With PBEsol on r²SCAN+rVV10 geometries, we obtain for a free-standing (101) film of 6 cation layers cut from rutile (P42/mnm) TiO2 (2×1 cell, with 2 HCl taken up on each face per 50 Å² cell) (remark: not checked against measurements; these methods wrongly put other TiO2 phases below rutile) an energy above the bulk rutile polymorph (P42/mnm) plus free HCl at 0 K of 41.7 meV per cation.